Mo growth on Mo(110) by thermal ALD, half-cycle A: MoCl4, half-cycle B: H2, doses: 10 Pa for 2 s then 100 Pa for 10 s, with 5 s purges
functional: a mean-field microkinetic model on RPBE//rev-vdW-DF2 (worse than guessing on published processes)
remark: this model missed its lab check; etching; that may be false, as this functional puts deposition too far uphill; etching may be this functional's error
net Mo atom uptake per ALD cycle at 400 °C: -1.4 atoms/nm²

thermal ALD of Mo3Si on Si-terminated Mo3Si(110) from MoH2Cp2, then SiH3CH3, doses: 10 Pa for 2 s then 100 Pa for 10 s, with 5 s purges
functional: a mean-field microkinetic model on rev-vdW-DF2 (worse than guessing on published processes)
remark: this model missed its lab check; growth from the precursor alone may be false; the model has no sink for the precursor's carbon, so any that stays limits growth; no growth of Mo3Si, with solid SiC favoured; that may be false, as this functional puts deposition too far uphill
net Mo atom uptake per ALD cycle at 300 °C: 0.00 atoms/nm²
net Si atom uptake per ALD cycle at 300 °C: 0.00 atoms/nm²
net Mo atom uptake per ALD cycle at 400 °C: 0.00 atoms/nm²
net Si atom uptake per ALD cycle at 400 °C: 0.00 atoms/nm²